Task: estimate the r²SCAN-L result for neutral Ru_Ag in Ru2CoAgAl4 [R-3m] (supercell size: 32 atoms).
Answer: density of states within about 0.4 eV of the Fermi energy 0.287 states/eV per atom